Calculated properties

compound; space group; system; theory; lowest optical phonon frequency at Γ (imaginary shown as negative) [cm-1]
InH2F; #123; -; DFT-r2SCAN; 83.45
Y4As2Te3; #187; -; MACE-MPA-0+D3(BJ) (machine-learned potential); -38.43
rutile-type FeF2; -; +1% uniaxial strain along [001]; DFT-PBEsol; 63.70
Sb2SeTe2; -; atomically thin sheet, +4.8% biaxial strain in its plane; DFT-r2SCAN; 20.24